PBEsol predicts that Sn3HfO8 (Immm) has a lowest q = 0 optical phonon frequency ν_opt (minus sign if imaginary) of 63.58 1/cm, a κ_l,avg (300 K) of 22.84 W/(m·K) and a mean κ_lat of the monoisotopic crystal at T = 300 K of 23.45 W/(m·K).
HSE06 predicts that tetragonal ZrZnIn2 (No. 123) has a volume of 20 Å^3/atom.
PET-MAD-S 1.6+D3(BJ) (machine-learned potential) gives hexagonal Rb2AgAuSe2 (No. 187) (remark: without LO-TO splitting) a highest optical phonon frequency at Γ of 164 1/cm.
PBEsol predicts that monoclinic ZnIn2SeS3 (No. 8) (remark: doubtful) has a static dielectric constant ε_0 of 10.
PET-OMat-S (machine-learned potential) predicts that rhombohedral MgHfSe3 (No. 148) has a formation energy of -1.2 eV atom⁻¹.
r2SCAN gives Hf5TiMo2Ga4 (Cm) a volume of 18 Å^3/atom.
HSE06 predicts that tetragonal Ga5As4Sb (No. 119) (in the unit cell of Al5As4Sb) has a calculated band gap E_g of 0.9 eV.
r2SCAN gives cubic SrGeCl6 (No. 225) a volume of 35 Å^3/atom.
r2SCAN gives orthorhombic InGa3NP2As (No. 25) (-1.5% equibiaxial strain in (001)) a volume of 19 Å^3/atom.
PBEsol gives orthorhombic Rb2CdFCl3 (No. 71) a volume of 27 Å^3/atom.
HSE06 gives monoclinic InAl3AsSb3 (No. 8) (+2% equibiaxial strain in (001)) a volume of 30 Å^3/atom.
PBEsol gives rhombohedral In4Ga3P3As4 (No. 160) (+3% strain applied along the [0001] axis) a volume of 25 Å^3/atom.
PBEsol gives Sr2TiNbO6 (I4/m) (+2% uniaxial strain along [110]) a volume of 12 Å^3/atom.
B3PW91 predicts that monoclinic Bi2P2Te4I3Br (No. 8) has a calculated band gap E_g of 1.4 eV.
PBEsol predicts that TaPt8 (I4/mmm) (+1.6% uniaxial strain along [100]) has a volume of 15 Å^3/atom.
r2SCAN gives rhombohedral V4Mo (No. 166) (at a pressure of 8 GPa) a density of electronic states g(E) within roughly 0.2 eV on either side of the Fermi level of 1.306 states/eV per atom.